First-principles data

Task: estimate the rev-vdW-DF2 result for the reaction Ti(CH3)Cl3* → Ti(CH2)Cl3* + H* on Si/Ti-terminated Ti5Si3(0001) (remark: this method missed its lab check; the program warned about an electronic state; it probably has a faster way to split).
Answer: forward barrier Ea,fwd, referenced to the adsorbed reactant 0.40 eV and transition-state level on the energy profile, with the gas-phase reactant as zero -2.47 eV

Q: What does PBEsol ΔSCF on r2SCAN+rVV10 geometries give for a Co atom (bonded to 7 C) of intact adsorbed CoCp(CO)2 on bare MgO(100) surface (0.71 nm⁻² coverage) (remark: not checked against measurements; less sure, as electrons probably drifted into a level that the hole pulls down; less sure for a transition metal in a compound)?
A: The Co 2p3/2 binding energy shift with respect to Co bonded to 7 C in gas-phase CoCp(CO)2 is -0.39 eV.

Task: estimate the PBEsol on HSE06 geometries result for K on Al's site in wurtzite AlN (P63mc) (charge -1, spin 1/2, about Cs symmetry, nucleus: Al with 4 N at 1.87 to 1.90 Å, 4.48 Å from the atom with the most spin, mean of 2 alike) (remark: the isotropic part lacks core polarization).
Answer: a_iso(²⁷Al) 1.60 MHz and axial part b of the aluminum-27 hyperfine interaction (A∥ = A_iso + 2b) 1.69 MHz

Task: estimate the rev-vdW-DF2 result for the band of the Si-H stretch of SiH bonded to three Si (one mode per cell) at the reacting site after the step SnH4(g) → SnH3* + H* (at neighbouring atoms of two dimers in one row (bare Si and bare Ge)) on bare silicon (001) surface with a 2×1 reconstruction (2.4 nm² per periodic cell) (remark: not checked against measurements; the product may have lower forms).
Answer: out-of-plane IR intensity per cell 11 km/mol

Q: What does r2SCAN molecular dynamics give for one impact of a neutral 50 eV Ar atom on aminated monoclinic HfO2(001), with 3.8 bridging NH2 and 3.8 bridging OH per nm², after adding 3.8 HF per nm² (θ = 0° from the surface normal, impact parameter b = 0.12 Å (F, height 0.3 Å) and 1.94 Å (Hf, depth 0.8 Å), T_slab = 0 K, depth = 0 at the topmost host atom, negative above) (remark: one trajectory, not a mean)?
A: The projectile nearest-neighbour distance after 0.8 fs is 3.00 Å, the projectile nearest-neighbour distance after 5 fs is 2.67 Å, the projectile nearest-neighbour distance after 9.2 fs is 2.26 Å, the projectile nearest-neighbour distance after 13.4 fs is 1.66 Å, the projectile nearest-neighbour distance after 17.8 fs is 1.32 Å and the projectile nearest-neighbour distance after 18.8 fs is 1.33 Å.

Q: What does r2SCAN give for a Zn atom (bonded to 4 O; 3.82 Å from the defect) at two interstitial H from a split H2 (charge 0; as one H on metal and a hydroxyl; the metals nearest to either H are Zn at 1.7 Å, In at 2.1 Å, Zn at 2.5 Å, Zn at 2.5 Å and In at 2.7 Å) in a-InGaZnO4 model prepared by cooling at 270 K/ps (remark: such values missed their lab check; a learned potential made the glass)?
A: The ⁶⁷Zn quadrupolar coupling constant C_Q is 22.9 MHz and the quadrupolar asymmetry parameter ηQ is 0.36.

Q: What does RPBE ΔSCF on r2SCAN+rVV10 geometries give for an Al atom (bonded to C and 2 Cl, and to Ru of the surface) of intact adsorbed AlMeCl2 on Ru(0001) fully covered with fcc-site H (0.99 nm⁻² coverage) (remark: its lab check passed, but had no case like this; its calibration, in a metal, may not carry over)?
A: The Al 2p3/2 binding energy (referenced to the Fermi level, calibrated to one measured line) is 73.20 eV.

Task: estimate the r2SCAN-D4//ωB97X-D3(BJ) result for the reactant complex of the gas-phase abstraction Rh(EtCp)(CO)2 + Cl → Rh(cyclo[C(CHCH3)CHCHCHCH])(CO)2 + HCl (spin-1/2 state) (remark: not checked against measurements).
Answer: enthalpy relative to the separated reactants at 298 K -153.6 kJ/mol

Task: estimate the r2SCAN on HSE06 geometries result for the (H_i + V_Ge) complex in Ge (at the measured lattice, charge -2, spin 1/2, about Cs symmetry, nucleus: Ge with 4 Ge at 2.46 to 2.54 Å, 2.54 Å from the atom with the most spin, mean of 2 alike) (remark: probably depends on the cell's size; sensitive to the k-mesh).
Answer: integrated spin magnetization in the atom's Voronoi volume 0.063 electrons

Task: estimate the LAK + Landauer transport result for P at the (114)[1-10] Σ9 STGB of fcc Ir (substitutional at Ir site, 0.8 solute atoms/nm²) (remark: the same calculation in r2SCAN missed its lab check on pure metals' clean boundaries; a lower structure may exist; may not be converged).
Answer: change in specific resistance relative to the clean grain boundary 0.021 fΩ m², RA product 0.591 fΩ m², mean electron reflectivity 54.3 % and area-normalized Landauer conductance 0.9193 ×10¹⁵ S/m²

Q: What does PBEsol give for Co substituting for Si at the coincidence interface of tetragonal WSi2(110) with Ti-terminated TiN(111) (one solute atom per 0.71 nm², matched at 4:9 surface cells, rotated by 0.2°, TiN strained by 1.2% and 0.4%) (remark: not checked against measurements; an idealized interface, with no sites tried inside the TiN)?
A: The min E_seg vs. substitutional solute in bulk WSi2 (E_seg < 0: segregation favored) is -0.86 eV.

Task: estimate the HSE06 on r2SCAN geometries result for an O atom (bonded to 2 In and 1 Ga; 3.77 Å from the defect) at interstitial H (charge +1; as a hydroxyl; nearest metals Ga at 2.5 Å, In at 2.7 Å, Zn at 2.8 Å, Ga at 3.1 Å and In at 3.1 Å) in a-In–Ga–Zn–O with cation ratio In:Ga:Zn = 3:2:1 (remark: such values missed their lab check; a learned potential made the glass; includes a lasting rearrangement of the glass).
Answer: nuclear quadrupole coupling constant C_Q of ¹⁷O -3.75 MHz